Calculated properties

Q: What does r2SCAN+rVV10 give for Pb2Zr3S8 (C2/m)?
A: The E_hull is 35 meV/atom, the cohesive energy of the solid is 5.18 eV/atom, the density ρ is 4.79 g/cc and the DFT+SOC formation energy is -1.390 eV/atom.

Q: What does r²SCAN give for Sc2Ni3PtGa2 (P3m1)?
A: The resistivity–mean free path product along the worst axis is 18.0 ×10⁻¹⁶ Ω m².

Q: What does r²SCAN give for LiMnNp2O8 (Cmmm)?
A: The nearest-neighbour Mn–O distance is 1.86 Å, the nearest-neighbour Np–O distance is 1.91 Å and the nearest-neighbour Li–O distance is 1.97 Å.

Task: estimate the r²SCAN result for La2Ge3 (Immm).
Answer: number of electrons in occupied 4p states per Ge atom 2.7 and occupied Ge 4p band centre relative to EF -2.25 eV